Within GGA-PBE, ScGa3O6 [Cm] (at the lattice parameters of Ga3AlO6) is found to have a mean distance to the nearest neighbour of 1.861 Å and a mean distance from the Sc site to its 6 nearest neighbours of 2.068 Å. Within GGA-PBE, YGe2NbO8 [I-4] is found to have a bulk modulus of 180 GPa.